According to r2SCAN+U, BaAgCoF6 (P1) has a distance to the next valence band of its spin of 0.00 eV.

According to r2SCAN+rVV10, CsAgRuCl6 (C2) has a distance to the next valence band of its spin of 0.21 eV.

At the r2SCAN+U level, MnP2O7 (P-1) shows a distance to the next valence band of its spin of 0.03 eV.

At the DFT-r2SCAN level, Sm3BeCrS7 (P63) shows a distance to the next valence band of its spin of 0.00 eV.

According to r2SCAN+rVV10, FrNpSe2 (P63/mmc) has a distance to the next valence band of its spin of 0.21 eV.

At the r2SCAN+U level, LaCr2CmO6 (Pmc21) shows a distance to the next valence band of its spin of 0.00 eV.

At the r2SCAN+U level, ZnNiPtO4 (Imma) shows a distance to the next valence band of its spin of 0.23 eV.

According to r2SCAN+U, Li4FeCr3O8 (C2/m) has a distance to the next valence band of its spin of 0.05 eV.

At the DFT-r2SCAN level, Cs2KNpF6 (R-3m) shows a distance to the next valence band of its spin of 0.00 eV.

At the r2SCAN+U level, Ba3FeSbO7 (I4mm) shows a distance to the next valence band of its spin of 0.49 eV.

According to DFT-r2SCAN, CrCoGe (Pnma) has a distance to the next valence band of its spin of 0.17 eV.

According to r2SCAN+rVV10, Cs3Ag2PuCl8 (C2/m) has a distance to the next valence band of its spin of 0.01 eV and a distance to the valence top of the other spin of 1.04 eV.